{"formula": "cubic tungsten mononitride (WN)", "sg": "#221", "case": "diffusion of interstitial C, via a kick-out step in which C replaces a lattice N atom", "xc": "RPBE + harmonic transition-state theory on rescaled r²SCAN geometries and vibrations", "remark": "not checked against measurements; a lower path may have been missed; reaching this path from the most stable site may cost more", "log₁₀ D (D in m²/s) at 100 °C": -75.8, "log₁₀ D (D in m²/s) at 400 °C": -44.3, "log₁₀ D (D in m²/s) at 800 °C": -29.6, "apparent activation energy of the diffusion coefficient at 400 °C [eV]": 5.23, "common logarithm of the diffusion frequency factor D₀ in m²/s at 400 °C": -5.1}